| formula | space group | system | theory | remark | result |
|---|---|---|---|---|---|
| (0001)-oriented hexagonal dipalladium silicide surface | P-62m | outer planes as cut: Pd3Si2/Pd3Si/Pd3Si2/Pd3Si at depths of 0.0/1.7/3.5/5.2 Å | optB88-vdW//rev-vdW-DF2 | not checked against measurements | specific surface energy (at mid-range chemical potentials) 1.48 J/m^2 |
| aluminium nitride | - | Ba<sub>Al</sub> center, q = -1 | r²SCAN | - | Ba self-force constant along the softest principal axis 16.1 eV/Å²; on-site force constant of Ba along the intermediate principal axis 16.1 eV/Å²; Ba self-force constant along the stiffest principal axis 18.1 eV/Å² |
| 2×1-reconstructed Ge(100) with each dimer atom terminated by one H | - | reaction Ge-H* + AlMe3 → Ge-AlMe2* + CH4 (ligand exchange on a hydrogen-ended surface), slab model with a 1.28 nm² lateral cell | transition-state theory on RPBE//r2SCAN+rVV10 | not checked against measurements | log10 of the rate in s⁻¹ per unoccupied site for gas-phase reactant at 1 Torr crossing the barrier at 100 °C -13.7; log10 of the rate in s⁻¹ per unoccupied site for gas-phase reactant at 1 Torr crossing the barrier at 200 °C -10.7; log10 of the rate in s⁻¹ per unoccupied site for gas-phase reactant at 1 Torr crossing the barrier at 300 °C -8.8; log10 of the rate in s⁻¹ per unoccupied site for gas-phase reactant at 1 Torr crossing the barrier at 400 °C -7.3 |
| aqueous-phase [Al(HO<sub>2</sub>)(OH)(H<sub>2</sub>O)<sub>4</sub>]+ | - | octahedral, singlet, ligand bound by 1 O, protonated at O; ligand, in any protonation state: peroxide | B3LYP-D4/C-PCM with 12 explicit outer waters | - | avg. d(Al–O_ligand) 1.884 angstrom; d<sub>avg</sub>(Al–OH) 1.827 angstrom; mean Al–O(water) bond distance 1.955 angstrom; number of solute–H···OH₂ hydrogen bonds to the outer waters 8; number of hydrogen bonds donated to the solute by outer-shell water molecules 5 |